DFT results

* amorphous Al₂O₃–Y₂O₃ (66 mol% Al₂O₃, 34 mol% Y₂O₃): r²SCAN+rVV10 (remark: a learned potential made the glass) Cahill-Watson-Pohl minimum thermal conductivity at room temperature 1.2 W/m-K, glass-limit thermal conductivity from Cahill's formula for T ≫ ΘD 1.4 W/m-K, compressional wave velocity 6.55 km/s, shear-wave velocity VS 3.46 km/s
* amorphous Sn56Si30In14 oxide: r²SCAN+rVV10 (remark: a learned potential made the glass) Cahill-Watson-Pohl minimum thermal conductivity at room temperature 0.93 W/m-K, glass-limit thermal conductivity from Cahill's formula for T ≫ ΘD 1.0 W/m-K, compressional wave velocity 4.98 km/s, shear-wave velocity VS 2.70 km/s
* amorphous (Al₂O₃)₀.₅₅(SiO₂)₀.₂₄₈(BaO)₀.₁₂₄(SrO)₀.₀₇₈: r²SCAN+rVV10 (remark: a learned potential made the glass) Cahill-Watson-Pohl minimum thermal conductivity at room temperature 1.1 W/m-K, glass-limit thermal conductivity from Cahill's formula for T ≫ ΘD 1.4 W/m-K, compressional wave velocity 6.33 km/s, shear-wave velocity VS 3.53 km/s
* amorphous C89Si11 at 3.115 g/cm³: r²SCAN+rVV10 (remark: a learned potential made the glass) Cahill-Watson-Pohl minimum thermal conductivity at room temperature 1.9 W/m-K, glass-limit thermal conductivity from Cahill's formula for T ≫ ΘD 4.6 W/m-K, compressional wave velocity 13.8 km/s, shear-wave velocity VS 8.58 km/s